Computed values

beta-SiC, at 4 GPa by GGA-PBE => bulk modulus B0 228 GPa [experimental value: SiC (β (cubic), F-43m) at ambient pressure: bulk modulus 224 GPa]
YHg [Pm-3m] by PET-OMAD-S (machine-learned potential) (remark: without LO-TO splitting) => top zone-centre optical mode 100 cm^-1
TiRh₃ [Pm-3m] by GGA-PBEsol => D(E) averaged from about 0.2 eV below to about 0.2 eV above EF 0.870 states/eV per atom, mean carrier speed at the Fermi energy 4.204 10⁵ m/s, polycrystalline shear modulus in the Voigt-Reuss-Hill approximation 147.8 GPa, polycrystalline Young's modulus (Hill) 373.0 GPa, second-order elastic constant C11 394.5 GPa, second-order elastic constant C12 193.7 GPa
TiMoN2 [Imm2], -0.8% biaxial strain in the (001) plane by r2SCAN+rVV10 => V/N 9.6 A^3/atom